Computed values

α-cristobalite SiO2(101) with 4.9 single silanols per nm², reaction O-H* + AsCl3 → O-AsCl2* + HCl (first ligand exchange), 1.63 nm² cell / r²SCAN+rVV10 (remark: this method missed its lab check on barriers) / forward barrier from the adsorbed state: 0.87 eV / energy of the transition state with respect to the infinitely separated reactants: 0.30 eV / reverse barrier from the adsorbed products: 0.46 eV / largest energy rise from any state to any later state along the reaction coordinate, including product desorption: 0.87 eV